Relaxed structures from a DFT study of an Al vacancy near the interface of pseudomorphic Al0.25Ga0.75N on GaN(0001)

They can include metastable forms and reference structures, such as a clean host or a free molecule. Learned potentials proposed many of the starting structures, and made any amorphous part.

A periodic cell (Al39Ga280N320, charge -2, net moment 1 μB), relaxed in HSE06:
639
Lattice="12.7344 11.0283 0 -12.7344 11.0283 0 0 0 25.7721" pbc="T T T"
N -0.002 1.841 0.715
N -4.779 4.594 0.714
N -1.592 4.595 0.715
N 1.586 4.596 0.716
N 4.776 4.595 0.703
N -6.369 7.351 0.668
N -3.185 7.354 0.713
N -0.003 7.353 0.67
N 3.18 7.357 0.716
N 6.366 7.356 0.67
N -11.142 10.108 0.714
N -7.962 10.106 0.712
N -4.775 10.106 0.711
N -1.595 10.108 0.712
N 1.592 10.109 0.714
N 4.772 10.11 0.715
N 7.96 10.11 0.714
N 11.139 10.109 0.714
N -9.555 12.865 0.67
N -6.369 12.869 0.7
N -3.183 12.865 0.667
N -0.001 12.869 0.713
N 3.183 12.867 0.67
N 6.366 12.87 0.715
N 9.549 12.867 0.671
N -4.779 15.623 0.7
N -1.589 15.624 0.712
N 1.589 15.622 0.713
N 4.776 15.622 0.714
N -3.183 18.385 0.713
N 0 18.381 0.668
N 3.182 18.382 0.713
Ga -3.185 3.671 1.336
Ga -0.001 3.677 1.349
Ga 3.185 3.672 1.327
Ga -4.782 6.437 1.335
Ga -1.589 6.437 1.335
Ga 1.585 6.437 1.335
Ga 4.779 6.434 1.327
Ga -9.552 9.191 1.346
Ga -6.368 9.185 1.332
Ga -3.186 9.191 1.345
Ga -0.002 9.186 1.334
Ga 3.182 9.191 1.348
Ga 6.366 9.185 1.334
Ga 9.55 9.19 1.347
Ga -11.139 11.95 1.334
Ga -7.962 11.951 1.325
Ga -4.774 11.952 1.324
Ga -1.599 11.951 1.332
Ga 1.594 11.951 1.334
Ga 4.769 11.951 1.336
Ga 7.962 11.951 1.336
Ga 11.137 11.95 1.335
Ga -6.368 14.704 1.334
Ga -3.188 14.7 1.324
Ga -0.002 14.705 1.345
Ga 3.182 14.7 1.335
Ga 6.366 14.705 1.349
Ga -4.781 17.462 1.325
Ga -1.589 17.464 1.331
Ga 1.586 17.464 1.334
Ga 4.779 17.465 1.334
Ga -0.001 20.213 1.334
N -3.185 3.675 3.295
N -0.002 3.676 3.302
N 3.182 3.675 3.288
N -4.778 6.434 3.293
N -1.591 6.434 3.294
N 1.588 6.435 3.294
N 4.776 6.435 3.288
N -9.553 9.19 3.3
N -6.368 9.187 3.291
N -3.184 9.19 3.299
N -0.001 9.188 3.293
N 3.182 9.191 3.302
N 6.366 9.19 3.293
N 9.55 9.192 3.3
N -11.143 11.948 3.293
N -7.962 11.948 3.287
N -4.775 11.948 3.286
N -1.594 11.948 3.291
N 1.593 11.949 3.293
N 4.772 11.95 3.294
N 7.959 11.95 3.294
N 11.139 11.949 3.294
N -6.369 14.705 3.292
N -3.185 14.703 3.286
N 0 14.704 3.299
N 3.183 14.703 3.294
N 6.366 14.705 3.303
N -4.778 17.463 3.287
N -1.591 17.463 3.291
N 1.589 17.463 3.292
N 4.776 17.462 3.293
N -0.002 20.216 3.292
Ga -0.001 1.837 3.929
Ga -4.776 4.596 3.931
Ga -1.594 4.596 3.931
Ga 1.593 4.595 3.927
Ga 4.774 4.595 3.923
Ga -6.369 7.353 3.932
Ga -3.185 7.352 3.93
Ga -0.001 7.353 3.933
Ga 3.183 7.351 3.927
Ga 6.366 7.351 3.928
Ga -11.145 10.11 3.928
Ga -7.959 10.111 3.925
Ga -4.778 10.111 3.925
Ga -1.592 10.11 3.928
Ga 1.59 10.11 3.93
Ga 4.775 10.11 3.93
Ga 7.957 10.11 3.929
Ga 11.142 10.11 3.929
Ga -9.551 12.867 3.928
Ga -6.368 12.866 3.921
Ga -3.186 12.867 3.926
Ga -0.002 12.866 3.928
Ga 3.182 12.867 3.934
Ga 6.366 12.866 3.931
Ga 9.55 12.867 3.934
Ga -4.776 15.623 3.921
Ga -1.595 15.624 3.925
Ga 1.591 15.624 3.929
Ga 4.773 15.625 3.931
Ga -3.185 18.379 3.925
Ga -0.002 18.38 3.932
Ga 3.182 18.38 3.929
N -0.002 1.838 5.885
N -4.776 4.596 5.888
N -1.593 4.596 5.887
N 1.591 4.596 5.884
N 4.774 4.596 5.879
N -6.368 7.351 5.887
N -3.185 7.351 5.886
N -0.002 7.353 5.888
N 3.182 7.353 5.883
N 6.366 7.353 5.883
N -11.144 10.109 5.884
N -7.96 10.109 5.881
N -4.777 10.109 5.881
N -1.592 10.109 5.883
N 1.59 10.11 5.886
N 4.774 10.111 5.886
N 7.958 10.111 5.885
N 11.142 10.11 5.885
N -9.552 12.866 5.883
N -6.368 12.866 5.877
N -3.184 12.866 5.88
N 0 12.866 5.883
N 3.183 12.867 5.888
N 6.366 12.867 5.887
N 9.55 12.867 5.889
N -4.776 15.624 5.877
N -1.593 15.624 5.88
N 1.591 15.624 5.885
N 4.774 15.624 5.887
N -3.184 18.381 5.881
N 0 18.381 5.886
N 3.183 18.38 5.885
Ga -3.184 3.677 6.526
Ga 0 3.676 6.523
Ga 3.184 3.677 6.52
Ga -4.776 6.434 6.525
Ga -1.593 6.434 6.525
Ga 1.591 6.433 6.522
Ga 4.775 6.432 6.52
Ga -9.552 9.191 6.523
Ga -6.368 9.191 6.521
Ga -3.185 9.191 6.522
Ga -0.002 9.191 6.525
Ga 3.182 9.19 6.523
Ga 6.366 9.191 6.521
Ga 9.55 9.19 6.522
Ga -11.143 11.947 6.521
Ga -7.959 11.947 6.519
Ga -4.777 11.948 6.518
Ga -1.593 11.947 6.52
Ga 1.59 11.947 6.525
Ga 4.774 11.947 6.525
Ga 7.958 11.947 6.525
Ga 11.142 11.947 6.525
Ga -6.368 14.704 6.517
Ga -3.185 14.705 6.518
Ga -0.002 14.705 6.522
Ga 3.182 14.705 6.525
Ga 6.366 14.705 6.526
Ga -4.776 17.46 6.519
Ga -1.593 17.461 6.521
Ga 1.591 17.462 6.525
Ga 4.774 17.462 6.525
Ga -0.001 20.218 6.524
N -3.185 3.677 8.479
N -0.001 3.676 8.479
N 3.183 3.677 8.472
N -4.776 6.434 8.479
N -1.593 6.433 8.479
N 1.591 6.433 8.475
N 4.774 6.433 8.472
N -9.552 9.19 8.477
N -6.368 9.19 8.472
N -3.184 9.19 8.477
N 0 9.19 8.478
N 3.183 9.191 8.479
N 6.366 9.193 8.473
N 9.55 9.191 8.477
N -11.145 11.946 8.473
N -7.96 11.946 8.469
N -4.776 11.946 8.468
N -1.591 11.946 8.471
N 1.591 11.947 8.478
N 4.775 11.948 8.479
N 7.958 11.948 8.479
N 11.142 11.947 8.478
N -6.368 14.704 8.47
N -3.184 14.705 8.468
N 0 14.704 8.477
N 3.183 14.705 8.479
N 6.366 14.705 8.482
N -4.775 17.461 8.469
N -1.592 17.461 8.472
N 1.591 17.461 8.478
N 4.774 17.462 8.479
N -0.001 20.218 8.477
Ga 0 1.836 9.118
Ga -4.775 4.597 9.12
Ga -1.593 4.596 9.12
Ga 1.594 4.596 9.116
Ga 4.777 4.594 9.116
Ga -6.368 7.355 9.118
Ga -3.184 7.353 9.12
Ga 0 7.352 9.117
Ga 3.184 7.35 9.116
Ga 6.368 7.352 9.109
Ga -11.145 10.109 9.118
Ga -7.958 10.11 9.116
Ga -4.778 10.111 9.116
Ga -1.592 10.111 9.119
Ga 1.59 10.11 9.119
Ga 4.776 10.109 9.118
Ga 7.957 10.109 9.118
Ga 11.143 10.109 9.119
Ga -9.551 12.865 9.109
Ga -6.367 12.865 9.115
Ga -3.185 12.866 9.109
Ga -0.003 12.865 9.118
Ga 3.182 12.867 9.117
Ga 6.366 12.865 9.12
Ga 9.55 12.866 9.117
Ga -4.775 15.623 9.115
Ga -1.595 15.624 9.116
Ga 1.59 15.624 9.12
Ga 4.773 15.625 9.12
Ga -3.184 18.378 9.116
Ga -0.003 18.379 9.117
Ga 3.182 18.38 9.12
N -3.181 12.864 11.05
N -0.001 1.835 11.072
N -4.774 4.598 11.074
N -1.594 4.597 11.073
N 1.592 4.597 11.068
N 4.775 4.595 11.066
N -3.183 7.349 11.073
N -6.368 7.353 11.068
N 0.001 7.352 11.068
N 3.182 7.351 11.068
N 6.366 7.356 11.053
N -11.147 10.109 11.071
N -7.958 10.107 11.064
N -4.779 10.107 11.064
N -1.589 10.11 11.071
N 1.589 10.111 11.073
N 4.777 10.112 11.072
N 7.956 10.112 11.071
N 11.144 10.111 11.072
N -9.555 12.864 11.053
N -6.367 12.862 11.059
N 0 12.863 11.07
N 3.183 12.867 11.068
N 6.367 12.864 11.074
N 9.55 12.867 11.068
N -4.772 15.624 11.059
N -1.593 15.626 11.063
N 1.593 15.624 11.072
N 4.772 15.625 11.074
N -3.182 18.379 11.064
N -0.003 18.379 11.067
N 3.181 18.377 11.072
Ga -3.184 3.675 11.716
Ga 0.002 3.676 11.704
Ga 3.184 3.669 11.706
Ga -4.778 6.438 11.717
Ga -1.59 6.436 11.716
Ga 1.592 6.433 11.717
Ga 4.781 6.436 11.706
Ga -9.549 9.192 11.706
Ga -6.368 9.194 11.721
Ga -3.187 9.194 11.707
Ga -0.002 9.189 11.717
Ga 3.184 9.189 11.704
Ga 6.368 9.185 11.714
Ga 9.55 9.186 11.706
Ga -11.138 11.948 11.715
Ga -7.961 11.949 11.714
Ga -4.772 11.95 11.714
Ga 1.591 11.95 11.716
Ga 4.772 11.948 11.716
Ga 7.961 11.947 11.716
Ga 11.141 11.947 11.716
Ga -1.599 11.951 11.716
Ga -6.359 14.699 11.711
Ga -3.185 14.699 11.714
Ga -0.006 14.705 11.706
Ga 3.181 14.703 11.716
Ga 6.366 14.706 11.704
Ga -4.778 17.461 11.714
Ga -1.596 17.459 11.721
Ga 1.586 17.462 11.717
Ga 4.776 17.466 11.717
Ga -0.001 20.214 11.717
N 0 3.676 13.649
N -9.554 9.187 13.647
N -3.183 9.188 13.648
N 3.185 9.191 13.649
N 9.551 9.193 13.647
N -8.007 11.96 13.647
N -4.731 11.96 13.646
N -6.359 14.698 13.644
N -3.174 14.657 13.647
N 0 14.703 13.647
N 6.367 14.706 13.65
N -4.811 17.495 13.646
N -3.184 3.643 13.673
N 3.179 3.634 13.656
N -1.559 6.45 13.674
N 1.566 6.448 13.675
N -4.806 6.452 13.674
N 4.809 6.457 13.656
N -6.368 9.159 13.674
N 0.002 9.153 13.674
N 6.366 9.162 13.671
N -11.119 11.961 13.671
N -1.616 11.96 13.67
N 1.624 11.965 13.673
N 4.745 11.967 13.674
N 7.989 11.968 13.673
N 11.111 11.967 13.673
N 3.184 14.67 13.673
N -1.568 17.476 13.673
N 1.558 17.476 13.673
N 4.805 17.48 13.674
N -0.004 20.181 13.673
Ga 4.801 4.58 14.247
Ga 0.002 1.839 14.294
Ga -4.777 4.598 14.293
Ga -1.588 4.594 14.292
Ga 1.599 4.588 14.295
Al 6.374 7.349 14.275
Al -6.368 7.361 14.281
Ga -3.183 7.359 14.295
Al 0.005 7.351 14.28
Ga 3.193 7.351 14.294
Ga -11.141 10.104 14.293
Ga -7.961 10.122 14.307
Ga -4.775 10.125 14.309
Ga -1.596 10.109 14.295
Ga 1.594 10.108 14.292
Ga 4.775 10.108 14.294
Ga 7.963 10.107 14.292
Ga 11.138 10.107 14.294
Al -9.545 12.86 14.276
Ga -6.365 12.861 14.343
Al -3.19 12.868 14.279
Ga -0.005 12.869 14.295
Al 3.182 12.867 14.279
Ga 6.367 12.87 14.292
Al 9.551 12.868 14.279
Ga -4.771 15.623 14.343
Ga -1.608 15.613 14.309
Ga 1.583 15.62 14.295
Ga 4.776 15.625 14.293
Ga -3.197 18.374 14.307
Al -0.009 18.375 14.281
Ga 3.179 18.384 14.295
N 4.526 4.739 16.149
N -0.001 1.874 16.25
N -4.806 4.578 16.248
N -1.565 4.574 16.248
N 1.542 4.576 16.249
N -6.368 7.346 16.173
N -3.174 7.373 16.25
N 0.004 7.35 16.174
N 3.176 7.408 16.249
N 6.373 7.371 16.17
N -11.121 10.082 16.249
N -1.615 10.086 16.25
N 1.622 10.096 16.248
N 4.747 10.099 16.25
N 7.991 10.106 16.248
N 11.117 10.11 16.249
N -6.382 12.67 16.18
N -9.564 12.851 16.17
N -3.177 12.861 16.168
N 0.004 12.896 16.249
N 3.186 12.866 16.173
N 6.367 12.906 16.248
N 9.55 12.871 16.173
N 1.573 15.597 16.249
N 4.809 15.605 16.248
N -4.616 15.733 16.18
N 0 18.379 16.174
N 3.172 18.396 16.249
N -8.022 10.042 16.25
N -4.72 10.053 16.252
N -1.519 15.601 16.252
N -3.16 18.467 16.25
Ga -4.783 6.442 16.85
Ga -6.367 9.197 16.84
Al -3.178 9.182 16.85
Al 3.182 9.202 16.85
Ga -7.941 11.944 16.847
Ga -4.8 11.971 16.841
Ga -1.614 11.958 16.849
Ga -3.22 14.711 16.841
Al 0.006 14.701 16.85
Al 6.367 14.707 16.848
Ga -4.765 17.446 16.847
Ga -1.601 17.455 16.841
Ga 4.782 17.469 16.85
Ga 3.147 3.621 16.883
Ga -3.186 3.67 16.852
Al -0.008 3.673 16.85
Ga -1.579 6.434 16.852
Ga 1.592 6.435 16.853
Ga 4.804 6.493 16.883
Al -9.562 9.172 16.851
Ga 0.001 9.183 16.852
Ga 6.376 9.185 16.853
Al 9.559 9.207 16.851
Ga -11.133 11.94 16.853
Ga 1.596 11.954 16.852
Ga 4.769 11.954 16.852
Ga 7.966 11.957 16.852
Ga 11.138 11.958 16.853
Ga 3.188 14.696 16.852
Ga 1.574 17.456 16.851
Ga -0.007 20.205 16.851
N -0.007 3.676 18.744
N -9.561 9.179 18.746
N -3.179 9.183 18.745
N 3.181 9.198 18.743
N 9.553 9.204 18.746
N 0.006 14.701 18.745
N 6.367 14.706 18.741
N -3.186 3.64 18.811
N 3.166 3.633 18.822
N -1.558 6.449 18.812
N -4.808 6.451 18.81
N 1.559 6.453 18.812
N 4.803 6.47 18.822
N -6.369 9.149 18.807
N 0.002 9.152 18.811
N 6.367 9.16 18.814
N -11.116 11.962 18.814
N -8.007 11.95 18.815
N -4.739 11.958 18.812
N -1.623 11.964 18.812
N 1.625 11.967 18.811
N 4.743 11.969 18.811
N 7.99 11.972 18.811
N 11.108 11.971 18.813
N -3.176 14.665 18.812
N 3.186 14.666 18.811
N -4.804 17.501 18.815
N -1.561 17.481 18.808
N 1.556 17.475 18.812
N 4.806 17.478 18.81
N -0.004 20.18 18.811
N -6.387 14.715 18.974
Ga 0.002 1.846 19.413
Ga -4.784 4.594 19.412
Ga -1.586 4.591 19.414
Ga 1.584 4.59 19.417
Ga 4.797 4.582 19.411
Al 6.375 7.349 19.416
Al -6.369 7.357 19.406
Ga -3.183 7.361 19.412
Al 0.001 7.353 19.411
Ga 3.184 7.363 19.417
Ga -11.138 10.102 19.412
Ga -7.968 10.108 19.405
Ga -4.772 10.116 19.401
Ga -1.602 10.108 19.41
Ga 1.596 10.108 19.413
Ga 4.77 10.106 19.413
Ga 7.966 10.107 19.413
Ga 11.136 10.108 19.413
Al -9.544 12.86 19.416
Ga -6.373 12.905 19.37
Al -3.197 12.872 19.402
Ga -0.007 12.874 19.41
Al 3.182 12.867 19.411
Ga 6.366 12.876 19.412
Al 9.55 12.868 19.412
Ga -4.813 15.608 19.37
Ga -1.598 15.615 19.401
Ga 1.582 15.617 19.412
Ga 4.781 15.621 19.411
Ga -3.189 18.387 19.405
Al -0.007 18.377 19.407
Ga 3.179 18.384 19.412
N -6.369 7.349 21.301
N -0.003 7.353 21.304
N 6.364 7.358 21.311
N -9.557 12.865 21.311
N -3.183 12.865 21.304
N 3.183 12.867 21.304
N 9.549 12.868 21.304
N 0 18.381 21.302
N -0.003 1.877 21.375
N -4.81 4.576 21.373
N -1.565 4.576 21.375
N 1.546 4.579 21.378
N 4.767 4.6 21.406
N -3.184 7.385 21.374
N 3.175 7.4 21.377
N -11.114 10.089 21.375
N -7.997 10.079 21.373
N -4.741 10.081 21.37
N -1.624 10.089 21.373
N 1.621 10.095 21.374
N 4.741 10.095 21.375
N 7.99 10.096 21.375
N 11.111 10.096 21.375
N -6.371 12.869 21.39
N 0 12.903 21.373
N 6.366 12.906 21.373
N -4.78 15.625 21.39
N -1.552 15.607 21.371
N 1.562 15.603 21.374
N 4.808 15.604 21.373
N -3.179 18.428 21.373
N 3.181 18.413 21.374
Al -6.369 14.705 21.891
Ga -3.187 3.669 21.973
Al -0.004 3.677 21.976
Ga 3.178 3.671 21.978
Ga -4.785 6.439 21.971
Ga -1.585 6.438 21.972
Ga 1.583 6.438 21.973
Ga 4.777 6.441 21.978
Al -9.552 9.188 21.971
Ga -6.368 9.184 21.965
Al -3.186 9.19 21.97
Ga -0.003 9.184 21.971
Al 3.18 9.194 21.975
Ga 6.366 9.181 21.973
Al 9.551 9.192 21.973
Ga -7.962 11.948 21.967
Ga -4.775 11.95 21.963
Ga -11.134 11.951 21.972
Ga -1.606 11.954 21.967
Ga 1.595 11.954 21.972
Ga 4.766 11.953 21.973
Ga 7.965 11.952 21.973
Ga 11.135 11.953 21.973
Ga -3.187 14.701 21.963
Al -0.003 14.705 21.97
Ga 3.183 14.697 21.972
Al 6.366 14.705 21.974
Ga -4.778 17.463 21.968
Ga -1.588 17.464 21.965
Ga 1.581 17.464 21.971
Ga 4.782 17.467 21.97
Ga -0.002 20.209 21.971
N -6.37 14.705 23.837
N -3.186 3.637 23.933
N 3.173 3.634 23.942
N -0.005 3.676 23.872
N -4.811 6.452 23.931
N -1.559 6.453 23.933
N 1.555 6.454 23.934
N 4.807 6.463 23.942
N -6.369 9.148 23.93
N -9.554 9.187 23.87
N -3.184 9.188 23.868
N -0.001 9.151 23.932
N 3.181 9.194 23.872
N 6.366 9.157 23.934
N 9.55 9.194 23.87
N -11.114 11.965 23.934
N -8.002 11.962 23.936
N -4.737 11.963 23.933
N -1.624 11.965 23.931
N 1.626 11.969 23.933
N 4.74 11.97 23.933
N 7.992 11.97 23.933
N 11.105 11.969 23.933
N -3.179 14.662 23.933
N 0.001 14.704 23.869
N 3.183 14.665 23.933
N 6.366 14.705 23.87
N -4.811 17.49 23.936
N -1.558 17.482 23.93
N 1.556 17.481 23.932
N 4.808 17.48 23.931
N -0.003 20.178 23.932
Ga -0.002 1.843 24.531
Ga -4.782 4.594 24.531
Ga -1.589 4.593 24.532
Ga 1.586 4.593 24.532
Ga 4.785 4.589 24.507
Al -6.369 7.354 24.538
Ga -3.185 7.358 24.529
Al -0.001 7.353 24.54
Ga 3.182 7.359 24.531
Al 6.367 7.355 24.539
Ga -11.14 10.106 24.529
Ga -7.965 10.107 24.526
Ga -4.773 10.109 24.525
Ga -1.598 10.108 24.527
Ga 1.594 10.109 24.53
Ga 4.77 10.108 24.531
Ga 7.962 10.108 24.53
Ga 11.137 10.107 24.529
Al -9.553 12.864 24.539
Ga -6.369 12.879 24.503
Al -3.185 12.866 24.534
Ga -0.003 12.872 24.528
Al 3.182 12.867 24.54
Ga 6.366 12.872 24.531
Al 9.549 12.867 24.541
Ga -4.788 15.618 24.503
Ga -1.591 15.621 24.525
Ga 1.585 15.621 24.529
Ga 4.778 15.622 24.53
Ga -3.186 18.385 24.526
Al -0.003 18.38 24.538
Ga 3.181 18.385 24.529
